{"formula": "tetragonal RhIrAl₄", "sg": "P4/mmm", "case": "Ni substitutional on Rh, 1 in 4", "xc": "DFT-PBEsol", "substitution energy E_sub [eV]": 0.89}
{"formula": "Hf2Zr5TaN8", "sg": "P1", "case": "C substituting for N (site 8 of 8), 1 in 16", "xc": "BEEF-vdW", "remark": "doubtful: it includes the strain energy of another functional's geometry", "substitution energy E_sub [eV]": 1.65}
{"formula": "Ti6CN2O3", "sg": "P-1", "xc": "DFT-r2SCAN", "lattice constant a [Å]": 3.014, "lattice parameter b [Å]": 6.069, "lattice parameter c [Å]": 6.780}
{"formula": "MnP-type VS(110)", "case": "4.1 Å film", "xc": "PET-OMat-S (machine-learned potential)", "specific surface energy [J/m2]": 1.05}
{"formula": "cubic RhCoZnSn(110)", "sg": "F4̄3m", "case": "8.6 Å film", "xc": "DFT (LDA)", "near-Fermi-level density of states (DOS, window half-width ≈ 0.2 eV) [states/eV per atom]": 0.735, "spin polarisation in the vicinity of the Fermi level [%]": -3.75, "largest local magnetic moment (spin contribution) [μB]": 0.065}
{"formula": "tetragonal Mg₂Ru₂P(100)", "sg": "P4/mbm", "case": "9.0 Å film", "xc": "DFT-PBEsol", "work function [eV]": 3.65}
{"formula": "trigonal Nb₃TeI₇", "sg": "P3m1", "case": "nanosheet, 2 layers", "xc": "HSE06+D3(BJ)", "remark": "doubtful", "electron affinity [eV]": 3.83}
{"formula": "Heusler YCu₂In(110)", "case": "4.6 Å film", "xc": "r²SCAN+SOC", "remark": "doubtful: it includes the strain energy of another functional's geometry", "specific surface energy [J/m2]": 1.25}
{"formula": "tetragonal MgLaPd₂Al(100)", "sg": "P4/nmm", "case": "8.5 Å film", "xc": "DFT-PBEsol", "specific surface energy [J/m2]": 1.14}
{"formula": "monoclinic W₃Si₅C₈", "sg": "Cm", "case": "Al substitutional on Si (site 5 of 5), 1 in 10", "xc": "HSE12s", "near-Fermi-level density of states (DOS, window half-width ≈ 0.4 eV) [states/eV per atom]": 0.123}
{"formula": "tetragonal NbRh", "sg": "P4/mmm", "case": "Mn substitutional on Rh, 1 in 16", "xc": "DFT-HSE06", "remark": "doubtful", "substitution energy E_sub [eV]": 1.23}
{"formula": "BaSr8Ca4", "case": "(100) film, about 7 Å thick (on the ordered crystal's own axes), with Na for the outermost Ca", "xc": "DFT-HSE06", "work function [eV]": 2.55}
{"formula": "Fe5Ni", "sg": "C2/m", "xc": "HSE03", "remark": "not the ground state", "near-Fermi-level density of states (DOS, window half-width ≈ 0.2 eV) [states/eV per atom]": 0.438, "spin polarisation in the vicinity of the Fermi level [%]": -56.73, "largest local magnetic moment (spin contribution) [μB]": 2.948}
{"formula": "tetragonal Ca₂PdH₄", "sg": "I4/mmm", "case": "neutral Pd-site vacancy, 35-atom cell", "xc": "DFT-r2SCAN", "average outward displacement of the defect's nearest neighbors [Å]": -0.103, "max. displacement of host atoms [Å]": 0.103}
{"formula": "monoclinic In₄N₃P", "sg": "Pm", "case": "neutral native P interstitial, 32-atom cell, from the pure elements", "xc": "DFT (LDA)", "remark": "doubtful: it includes the strain energy of another functional's geometry", "ΔEf [eV]": 1.92}
{"formula": "monoclinic Zr₆C₃N₂(110)", "sg": "C2/m", "case": "14.1 Å film", "xc": "DFT (LDA)", "work function [eV]": 3.14}
{"formula": "orthorhombic Hf₂TaMoSi₂", "sg": "Pmn2₁", "case": "neutral Si-site vacancy (next to 5 Hf, 1 Mo and 3 Ta), 24-atom cell", "xc": "DFT-PBEsol", "near-Fermi-level density of states (DOS, window half-width ≈ 0.4 eV) [states/eV per atom]": 0.484}
{"formula": "half-Heusler TaCoSn", "case": "Hf substitutional on Ta, 1 in 8", "xc": "DFT-PBEsol", "remark": "doubtful", "net spin magnetic moment per cell [μB]": 0.482, "largest local magnetic moment (spin contribution) [μB]": 0.045}
{"formula": "cubic La₂NiGa₆(111)", "sg": "Fm3̄m", "case": "20.4 Å film", "xc": "DFT-PBEsol", "near-Fermi-level density of states (DOS, window half-width ≈ 0.2 eV) [states/eV per atom]": 0.427}
{"formula": "orthorhombic NbSi₂C₃(100)", "sg": "Imm2", "case": "9.4 Å film", "xc": "r²SCAN+SOC", "work function [eV]": 4.13}
{"formula": "rhombohedral ordered Sn₀.₂Si₀.₈C", "sg": "R3m", "case": "P substitutional on Si (site 1 of 4), 6.25% P", "xc": "DFT-PBEsol", "calculated widest gap in the density of states around EF [eV]": 0.383, "calculated E_gap (HOMO-LUMO) [eV]": 0.000}
{"formula": "hexagonal ordered W₀.₇₅Mo₀.₂₅C(112̄0)", "sg": "P6̄m2", "case": "4.3 Å film", "xc": "rev-vdW-DF2", "near-Fermi-level density of states (DOS, window half-width ≈ 0.2 eV) [states/eV per atom]": 0.756}
{"formula": "monoclinic VAlO₃(100)", "sg": "P2₁/m", "case": "9.8 Å film", "xc": "HISS", "remark": "not the ground state", "calculated band gap [eV]": 3.72}
{"formula": "trigonal Ta₂C(101̄1)", "sg": "P3̄1m", "case": "10.1 Å film", "xc": "PET-MAD-S 1.6 (machine-learned potential)", "specific surface energy [J/m2]": 3.35}
{"formula": "monoclinic NaZr₂VF₁₁", "sg": "C2/m", "case": "S substitutional on F (site 4 of 5), 1 in 22", "xc": "rMS-RPBEl", "remark": "doubtful: it includes the strain energy of another functional's geometry", "substitution energy E_sub [eV]": 4.49}
{"formula": "WMo₂Se₃Te₃", "case": "neutral antisite Te on the Se sublattice (next to 3 Mo) in a sheet, 27-atom cell", "xc": "DFT-HSE06", "calculated widest gap in the density of states around EF [eV]": 1.795, "calculated E_gap (HOMO-LUMO) [eV]": 1.795}
{"formula": "monoclinic ordered Al₀.₂₅In₀.₇₅Se", "sg": "Cm", "xc": "r²SCAN+D3(BJ)", "formation energy per atom [eV per atom]": -0.70}
{"formula": "monoclinic HfSn₂PtS₈", "sg": "C2/m", "case": "In substitutional on Sn, 1 in 4", "xc": "DFT-r2SCAN", "lattice constant a [Å]": 12.50, "lattice parameter b [Å]": 7.454, "lattice parameter c [Å]": 7.036, "mean distance between the dopant and its 6 nearest neighbours [Å]": 2.621, "volume change per atom [%]": 0.347}
{"formula": "Heusler ScCu₂Ga", "case": "Hf substitutional on Sc, 1 in 8", "xc": "r²SCAN+D3(BJ)", "substitution energy E_sub [eV]": 0.31}
{"formula": "orthorhombic Li₉SiGe₂", "sg": "Immm", "xc": "DFT-r2SCAN", "calculated band gap [eV]": 0.00}
{"formula": "hexagonal Hf₃C", "sg": "P6₃22", "xc": "DFT-PBEsol", "cell volume per atom [Å³ per atom]": 17.7}
{"formula": "Mg2CuAl", "case": "(0001) film, about 13 Å thick (on the ordered crystal's own axes)", "xc": "DFT-r2SCAN", "remark": "doubtful", "work function [eV]": 2.78}